DFT results

Formula, Symmetry, Case, Theory, Remark, Result
rutile TiO2, "P42/mnm, tetragonal", In_{Ti}, r2SCAN meta-GGA, -, "distance from the In atom to its nearest neighbour, O (charge 0) 2.08 Å; displacement of the In atom from the lattice site (charge 0) 0.02 Å; distance from the In atom to its nearest neighbour, O (charge -1) 2.09 Å; displacement of the In atom from the lattice site (charge -1) 0.01 Å"
WO3, "P21/c, monoclinic", In_{W}, DD-RSH-CAM, this charge state isn't settled, "distance from the In atom to its nearest neighbour, O (charge -3) 2.05 Å; displacement of the In atom from the lattice site (charge -3) 0.10 Å"